{"compound": "Ru (elemental ruthenium)", "space_group": "P6_3/mmc, hexagonal", "system": "Sb_Ru at the (10-12) CTB", "method": "RPBE on r²SCAN geometries", "remark": "not checked against measurements; the reference site may not be converged", "ΔE_seg (smaller-volume site in the fault plane, negative = segregation favored) [eV]": -0.261, "ΔE_seg (most favorable site near the fault, negative = segregation favored) [eV]": -0.398}
{"compound": "Pt", "space_group": "Fm-3m", "system": "interstitial B at the intrinsic stacking fault on (111)", "method": "r²SCAN", "remark": "not checked against measurements", "ΔE_seg, most favourable site in the fault, negative values favouring segregation [eV]": -0.302}
{"compound": "GaP (gallium monophosphide)", "space_group": "F-43m, cubic", "system": "C_Ga at the (110) APB, laterally displaced from the ideal structure, net charge +1 e (e > 0)", "method": "r²SCAN (VASP)", "remark": "not checked against measurements; the reference site may not be converged", "E_seg at the site nearest the fault plane, negative for binding [eV]": -0.863}
{"compound": "SiC (carborundum)", "space_group": "P6_3mc, hexagonal", "system": "substitutional S on the Si site at the (6,2) double Shockley stacking fault on the (0001) plane, 4H polytype, Zhdanov stacking sequence running towards the silicon face, in the 0 charge state", "method": "r²SCAN (VASP)", "remark": "not checked against measurements; a lower structure may be missing", "segregation energy E_seg from a cubic site in the bulk to the site nearest the stacking-fault plane (negative values indicate attraction) [eV]": -0.133, "minimum segregation energy over sites near the fault (with respect to the cubic site in the bulk, negative for attraction) [eV]": -0.145}
{"compound": "Au", "space_group": "Fm-3m", "system": "Ga on Au's site at the intrinsic stacking fault on (111)", "method": "RPBE on rescaled r²SCAN geometries (VASP)", "remark": "not checked against measurements", "E_seg at the site nearest the fault plane, negative for binding [eV]": -0.034}
{"compound": "Ge_Si defect 3.1 Å beneath the Ni-terminated (100) surface of δ-Ni2Si", "system": "b < a < c setting", "method": "rev-vdW-DF2", "remark": "this method missed its lab check on pure metals", "segregation energy E_seg with respect to the same type of site at a depth of 3.5 Å (negative if this site is favoured) [eV]": 0.01}
{"compound": "Cu", "space_group": "Fm-3m", "system": "Mo on Cu's site at the coherent twin boundary on (111)", "method": "PBEsol on r²SCAN geometries", "remark": "not checked against measurements", "E_seg at the site nearest the fault plane, negative for binding [eV]": 0.064, "ΔE_seg (most favorable site near the fault, negative = segregation favored) [eV]": -0.012}
{"compound": "Pt in place of one Co atom 0.1 Å below the Co/Si-terminated CoSi(100) surface", "method": "r²SCAN+rVV10 on rescaled rev-vdW-DF2 geometries", "remark": "the same calculation in rev-vdW-DF2 missed its lab check on pure metals; the slab may have a lower magnetic state", "segregation energy E_seg with respect to the same type of site at a depth of 4.3 Å (negative if this site is favoured) [eV]": -1.48}
{"compound": "AlP (aluminum monophosphide)", "space_group": "F-43m, cubic", "system": "Y_Al at the (111) intrinsic stacking fault, net charge 0 e", "method": "r²SCAN (VASP)", "remark": "not checked against measurements", "E_seg at the site nearest the fault plane, negative for binding [eV]": -0.161, "change in the fault energy per 1% of sites (of the Al sites, estimated for a dilute random solution) [mJ/m²]": -3.4}
{"compound": "RuAl", "space_group": "Pm-3m", "system": "Cu on Ru's site at the antiphase boundary on (110), with a shift of 1/2[1-11], after sliding sideways from the ideal structure", "method": "r²SCAN", "remark": "not checked against measurements", "E_seg at the site nearest the fault plane, negative for binding [eV]": 0.496, "ΔE_seg (most favorable site near the fault, negative = segregation favored) [eV]": -0.016}
{"compound": "C (carbon)", "space_group": "Fd-3m, cubic", "system": "Hf_C at the (111) CTB, net charge 0 e", "method": "PBEsol on r²SCAN geometries", "remark": "not checked against measurements", "E_seg at the site nearest the fault plane, negative for binding [eV]": -0.270, "ΔE_seg (most favorable site near the fault, negative = segregation favored) [eV]": -0.637}
{"compound": "NiAl", "space_group": "Pm-3m", "system": "Zr on Ni's site at the antiphase boundary on (110), with a shift of 1/2[1-11], after sliding sideways from the ideal structure", "method": "r²SCAN", "remark": "not checked against measurements", "E_seg at the site nearest the fault plane, negative for binding [eV]": -0.859}
{"compound": "Ti", "space_group": "P63/mmc", "system": "Mn on Ti's site at the I2 stacking fault on (0001)", "method": "r²SCAN", "remark": "not checked against measurements; this method probably overstates the magnetism", "E_seg at the site nearest the fault plane, negative for binding [eV]": -0.127, "ΔE_seg (most favorable site near the fault, negative = segregation favored) [eV]": -0.134}
{"compound": "Si (elemental silicon)", "space_group": "Fd-3m, cubic", "system": "Pb_Si at the (111) intrinsic stacking fault, net charge 0 e", "method": "r²SCAN (VASP)", "remark": "not checked against measurements", "E_seg at the site nearest the fault plane, negative for binding [eV]": -0.091, "Δγ per 1% of sites (dilute random solution estimate) [mJ/m²]": -1.2}
{"compound": "Ti in place of one Si atom 2.1 Å below the Sc-terminated ScSi(010) surface", "system": "axes c < a < b, Ti relaxes off the site", "method": "r²SCAN+rVV10 on rescaled rev-vdW-DF2 geometries", "remark": "the same calculation in rev-vdW-DF2 missed its lab check on pure metals; a host atom moved far off its site; reference state: run without spin, though it may be magnetic", "segregation energy E_seg with respect to the same type of site at a depth of 5.4 Å (negative if this site is favoured) [eV]": -0.27}
{"compound": "Ir (iridium)", "space_group": "Fm-3m, cubic", "system": "interstitial fluorine at a coherent (111) twin boundary", "method": "r²SCAN", "remark": "not checked against measurements", "ΔE_seg, most favourable site in the fault, negative values favouring segregation [eV]": -0.080}
{"compound": "ZnSe", "space_group": "F-43m", "system": "Ga on Zn's site at the intrinsic stacking fault on (111), charge +1", "method": "PBEsol on r²SCAN geometries", "remark": "not checked against measurements", "dopant segregation energy at the site closest to the fault plane, taken from the side of the polar fault with the lower dopant energy, negative values meaning segregation is favored [eV]": 0.003, "dopant segregation energy at the most favorable site near the fault, taken from the side of the polar fault with the lower dopant energy, negative values meaning segregation is favored [eV]": -0.002}
{"compound": "GaN (gallium mononitride)", "space_group": "P6_3mc, hexagonal", "system": "In_Ga at the (0001) I1 stacking fault, net charge 0 e", "method": "PBEsol on r²SCAN geometries", "remark": "not checked against measurements", "E_seg at the site nearest the fault plane, negative for binding [eV]": -0.001}
{"compound": "AlN (aluminium nitride)", "space_group": "P6_3mc, hexagonal", "system": "substitutional Sn on the N site at the (10-10) IDB*, net charge -1 e", "method": "PBEsol on r²SCAN geometries", "remark": "not checked against measurements", "E_seg at the site nearest the fault plane, negative for binding [eV]": 0.103, "ΔE_seg (most favorable site near the fault, negative = segregation favored) [eV]": -0.009}
{"compound": "ZnTe (zinc telluride)", "space_group": "F-43m, cubic", "system": "Fe_Zn at the (111) CTB, rotational twin, defect charge q = +1", "method": "r²SCAN", "remark": "not checked against measurements", "dopant segregation energy at the site closest to the fault plane, taken from the side of the polar fault with the lower dopant energy, negative values meaning segregation is favored [eV]": -0.009}
{"compound": "BN (boron nitride)", "space_group": "F-43m, cubic", "system": "Al_B at the (111) CTB, rotational twin, defect charge q = 0", "method": "r²SCAN", "remark": "not checked against measurements", "E_seg at the site nearest the fault plane, negative for binding [eV]": -0.109, "ΔE_seg (most favorable site near the fault, negative = segregation favored) [eV]": -0.214, "Δγ per 1% of sites (dilute random solution estimate) [mJ/m²]": -5.7}
{"compound": "Ge (germanium)", "space_group": "Fd-3m, cubic", "system": "Zr_Ge at the (111) intrinsic stacking fault, net charge 0 e", "method": "HSE06 on r²SCAN geometries (VASP)", "remark": "not checked against measurements; a lower structure may be missing", "E_seg at the site nearest the fault plane, negative for binding [eV]": -0.435, "ΔE_seg (most favorable site near the fault, negative = segregation favored) [eV]": -0.455}
{"compound": "substitutional S at the Ir site 0.8 Å below the Si-terminated IrSi(011) surface", "system": "b < a < c setting, S relaxes off-site", "method": "rev-vdW-DF2", "remark": "this method missed its lab check on pure metals; reference state: a whole plane shifted sideways, so it may depend on the slab's size", "segregation energy E_seg with respect to the same type of site at a depth of 3.5 Å (negative if this site is favoured) [eV]": -1.66}
{"compound": "Ta (elemental tantalum)", "space_group": "Im-3m, cubic", "system": "Nb substituting for Ta at the unstable stacking fault for 1/2[1-11] slip on (110)", "method": "RPBE on r²SCAN geometries", "remark": "not checked against measurements", "E_seg at the site nearest the fault plane, negative for binding [eV]": -0.006}
{"compound": "GaAs (gallium monoarsenide)", "space_group": "F-43m, cubic", "system": "Si_As at the (111) CTB, rotational twin, defect charge q = -1", "method": "r²SCAN (VASP)", "remark": "not checked against measurements; uncertain by about 0.005 eV from the potential step across the fault", "dopant segregation energy at the site closest to the fault plane, taken from the side of the polar fault with the lower dopant energy, negative values meaning segregation is favored [eV]": 0.020, "dopant segregation energy at the most favorable site near the fault, taken from the side of the polar fault with the lower dopant energy, negative values meaning segregation is favored [eV]": -0.001}
{"compound": "RhAl (rhodium aluminide)", "space_group": "Pm-3m, cubic", "system": "Mg_Rh at the (110) APB, displacement vector 1/2[1-11], after lateral displacement from the ideal structure", "method": "RPBE on r²SCAN geometries", "remark": "not checked against measurements", "E_seg at the site nearest the fault plane, negative for binding [eV]": -1.105}
{"compound": "Mo (molybdenum)", "space_group": "Im-3m, cubic", "system": "Au substituting for Mo at the unstable stacking fault for 1/2[11-1] slip on (112)", "method": "RPBE on r²SCAN geometries", "remark": "not checked against measurements", "E_seg at the site nearest the fault plane, negative for binding [eV]": -1.074}
{"compound": "Al3Sc", "space_group": "Pm-3m", "system": "W on Sc's site at the superlattice intrinsic stacking fault on (111), with a shift of 1/3[-1-12]", "method": "r²SCAN", "remark": "not checked against measurements; the reference site may not be converged", "E_seg at the site nearest the fault plane, negative for binding [eV]": -0.172, "ΔE_seg (most favorable site near the fault, negative = segregation favored) [eV]": -0.180, "Δγ per 1% of sites (dilute random solution estimate) [mJ/m²]": -1.2}
{"compound": "Ag", "space_group": "Fm-3m", "system": "La on Ag's site at the intrinsic stacking fault on (111)", "method": "PBEsol on rescaled r²SCAN geometries (VASP)", "remark": "not checked against measurements", "E_seg at the site nearest the fault plane, negative for binding [eV]": -0.045}
{"compound": "Al", "space_group": "Fm-3m", "system": "Au on Al's site at the coherent twin boundary on (111)", "method": "r²SCAN (VASP)", "remark": "not checked against measurements", "E_seg at the site nearest the fault plane, negative for binding [eV]": -0.025}
{"compound": "TiN (titanium(III) nitride)", "space_group": "Fm-3m, cubic", "system": "Ga_Ti at the (111) CTB with a cation twin plane", "method": "r²SCAN", "remark": "not checked against measurements", "E_seg at the site nearest the fault plane, negative for binding [eV]": 0.839, "ΔE_seg (most favorable site near the fault, negative = segregation favored) [eV]": -0.111, "Δγ per 1% of sites (dilute random solution estimate) [mJ/m²]": 13.2}
{"compound": "substitutional C at the Ta site 3.3 Å below the Si-terminated TaSi2(10-12) surface", "system": "C does not stay on-site when relaxed", "method": "rev-vdW-DF2", "remark": "this method missed its lab check on pure metals; a host atom moved far off its site; reference state: a host atom moved far off its site; reference state: metastable, as the impurity lies lower away from the site", "segregation energy E_seg with respect to the same type of site at a depth of 4.2 Å (negative if this site is favoured) [eV]": -0.92}